Calculated properties

With rev-vdW-DF2, we obtain for Hf1 Te6 Ti1 Zr1 [P3m1, No. 156] a heat of formation of -0.82 eV atom⁻¹.
With hybrid DFT (HSE06), we obtain for Mg1 Mn1 Pt2 [Pmmm, No. 47] a heat of formation of -0.90 eV atom⁻¹.
Calculations on Sr2TlInCl2Br4 [Pm] with vdW-DF3-opt1 yield a heat of formation of -1.92 eV atom⁻¹.
Calculations on W4Pt [R-3m] with DFT (r2SCAN) yield a heat of formation of 0.16 eV atom⁻¹.